First-principles data

hexagonal Cu3Al [P6_3/mmc] (-0.75% biaxial strain in the (10-10) plane) was studied in PET-MAD-S 1.6 (machine-learned potential), where its energy relative to the unstrained cell equals 1.099 meV/atom and its mean in-plane stress, positive in tension equals -1.912 GPa.
BaSnCuSe3 [P21/m] (-1% biaxial strain in the (010) plane) was studied in MACE-MPA-0 (machine-learned potential), where its energy relative to the unstrained cell equals 1.030 meV/atom and its mean in-plane stress, positive in tension equals -0.590 GPa.
monoclinic Sc2Sb2Se3Te3 [Pm] was studied in HSE06 (remark: doubtful: the cells may differ in a second way, such as a distortion that only some of them made, so their differences needn't come from the stated change), where its calculated band gap equals 0.8 eV.
Within GGA-PBEsol, Ti2V3N5 [P-6m2] is found to have a volume of 9 Å³ per atom.
Within GGA-PBEsol, rhombohedral iridium trifluoride [R-3c] (remark: doubtful) is found to have a static dielectric constant of 8.
Nb4Ge2BC [P312] was studied in LDA, where its density of states within about 0.4 eV of the Fermi level equals 0.421 states/eV per atom.
Within PET-MAD-S 1.6+D3(BJ) (machine-learned potential), cubic Ge3Cl8 [F-43c] is found to have a volume of 30 Å³ per atom.
Within HSE06, monoclinic In6PBi2Sb3 [Cm] is found to have a volume of 34 Å³ per atom.
Within MACE-MPA-0 (machine-learned potential), hexagonal Ta4Ir3 [P6/mmm] is found to have a formation energy of -0.4 eV per atom.
Within rVV10, rhombohedral technetium hexafluoride [R-3] (at 4 GPa) is found to have a density of states within about 0.2 eV of the Fermi level of 1.547 states/eV per atom.
Ti4C2AsSe [P-6m2] (on the lattice of Hf4C2AsSe) was studied in r²SCAN, where its density of states within about 0.2 eV of the Fermi level equals 0.545 states/eV per atom.
Within r2SCAN+SOC, tetragonal Au3AgIn3Sb2 [I-4m2] (-1% biaxial strain in the (110) plane) is found to have a density of states within about 0.2 eV of the Fermi level of 0.282 states/eV per atom.
monoclinic C2H12N12O4 [C2/c] (at 4 GPa) was studied in r2SCAN+D4 (remark: doubtful), where its hole mass (harmonic mean over directions) equals 8.075 m_e.
Within GGA-PBEsol, orthorhombic Ru7Pt [Fmm2] (-1% uniaxial strain along [010]) is found to have a density of states within about 0.2 eV of the Fermi level of 0.843 states/eV per atom, an energy relative to the unstrained cell of 2.723 meV/atom and a uniaxial stress, positive in tension of -6.250 GPa.
tetragonal RbMnTe2 [I-4m2] was studied in GGA-PBEsol, where its net magnetic moment equals 1.0 μB per atom.
C28H16S2 [P21/c] (at 1.5 GPa) was studied in LDA, where its calculated smallest direct gap equals 1.963 eV.